First-principles data

The band of the antisymmetric deformation of CH3 bonded to Si (6 modes per cell) at the reacting site after the step Si-H* + SiMe3(NMe2) → Si-SiMe3* + HNMe2 on hydrogen-terminated silicon (110) with one hydrogen atom on every surface atom (in-plane cell area of 1.3 nm²) was studied in DFT-PBEsol (remark: not checked against measurements; the product may have lower forms; rough, from few k-points), where its in-plane IR intensity per cell (x + y) equals 49 km/mol.
Within DFT-PBEsol, the band of the bend of OH bonded to Si (mixed with the Si-O stretch of OH bonded to Si; motion of the slab's own bonds; the lower in wavenumber of 2 such; one mode per cell) at the reacting site before the step O-H* + SiHCl3 → O-SiHCl2* + HCl on amorphous SiO2 with 4.1 OH per nm² (1.5 nm² cell) (remark: not checked against measurements; one small patch, and a learned potential made the glass; less sure, as it couples to atoms that were held; rough, from few k-points) is found to have an in-plane IR intensity per cell (x + y) of 380 km/mol.